DFT results

r²SCAN with HSE06 band edges predicts that Ru₃Al on a-SiO₂ (remark: a learned potential made the glass; doubtful) has a Schottky barrier Φ_p of 4.943 eV.
r²SCAN+rVV10 predicts that monoclinic AlGa₃N₄(010) [wurtzite (11-20)]/trigonal CaSb₂O₆(101̄2) has an interfacial work of separation of 1.81 J m-2, a shortest distance across the interface of 1.84 Å and an interface dipole barrier of 0.78 eV.
r2SCAN predicts that the NiAl/InAs(100) interface has an energy per unit interface area of 1.19 J m-2.
r²SCAN+rVV10 with HSE06 band edges predicts that Ag(001) on TiO2-terminated SrTiO₃(001) has a Schottky barrier Φ_n of 0.21 eV.
r²SCAN+rVV10 with HSE06 band edges gives I-4 InPS4(100) on P63mc InN(11-20) a barrier height for holes going from the film to the substrate of -0.18 eV and a barrier height for electrons going from the substrate to the film of 2.60 eV.
r²SCAN+rVV10 gives tetragonal CuAl₂(110)/rhombohedral B₁₃C₂(0001) an interfacial work of separation of 2.99 J m-2, a shortest distance across the interface of 2.10 Å and a work function difference (film minus the substrate) of -0.43 eV.
r²SCAN+rVV10 with HSE06 band edges predicts that chalcopyrite CuInTe₂(110) on β-Mg₂Si(110) has a barrier height for holes going from the film to the substrate of -0.29 eV and a barrier height for electrons going from the substrate to the film of 0.01 eV.
r²SCAN with hybrid band edges gives an a-GaO₁.₀₉N₀.₂₇ gate dielectric on Ge (remark: a learned potential made the glass; this method failed its lab check) a barrier height for electrons going from the semiconductor to the insulator of 0.213 eV and a barrier height for holes going from the semiconductor to the insulator of 2.801 eV.